DFT results

the gas-phase dissociation TiCpBr2 → TiCpBr + Br by r²SCAN-D4//ωB97X-D3(BJ) (remark: not checked against measurements) → bond dissociation energy at 0 K 3.93 eV
CH₃O* on Si-terminated IrSi(011) (setting with b < a < c) by optB88-vdW//rev-vdW-DF2 (remark: the same calculation in rev-vdW-DF2 missed its lab check) → formation energy taking CH₄(g), H₂O(g) and H₂(g) as reference states -0.31 eV
Mo(NH)I₃* → MoI₃* + NH* on the Mo/N-terminated β-Mo₂N(001) surface by rev-vdW-DF2 (remark: this method puts whole depositions too far uphill; the program warned about an electronic state) → ΔEr (each adsorbed species calculated separately) 0.39 eV
aqueous wet-etch step in which two HF together break the Si-O bond of the SiO₂ model Si(OH)₂F-OSiH₃, 1 M pre-complexed etchant, +3 explicit H2O, associative route by r²SCAN-D4/SMD//B3LYP-D4 (remark: this method missed its lab check) → relative free energy of the product complex (PC) at 25 °C, with the sum of the isolated reactants set to zero -2.5 kJ/mol